{"compound": "MoTaThO6", "space_group": "#14", "method": "r2SCAN+U+rVV10", "shear modulus μ [GPa]": 75, "Young's modulus of elasticity [GPa]": 200}